Simulation summary

Zn3CdO4 in P-43m by PBE (remark: doubtful: the gap is so narrow that the bands may be inverted) => electron effective mass m* 0.06 m₀
Ge2Se3S in C2 by PBEsol => electron effective mass m* 0.54 m₀
Hf3S4Se2 in C2/m by PBE+D3(BJ) (remark: doubtful) => electron effective mass m* 0.51 m₀
WMoSe2Te2, two-dimensional (2D) nanosheet by GLLB-SC => electron effective mass m* 0.44 m₀
Cd3Zn2S3Se2 in R3m by AM05 => electron effective mass m* 0.11 m₀
InSc3O6 in R3 by PBE => electron effective mass m* 0.61 m₀
HfZr3O8 in Amm2 by PBEsol => electron effective mass m* 0.79 m₀
InGa2Al3As2P4 in P1 by r2SCAN (remark: doubtful) => electron effective mass m* 0.36 m₀